Task: estimate the DFT-r2SCAN result for LiCa2ReN4 (P21/m).
Answer: hole mass (along b) 0.72 m_e, hole mass (at 5° from the normal to the ab plane) 3.2 m_e and hole mass (at 5° from a) 4.0 m_e

Q: What does r2SCAN+U+rVV10 give for Na2AgCrBr6 (R3)?
A: The hole mass (in the ab plane) is 2.2 m_e and the hole mass (along c) is 1.7 m_e.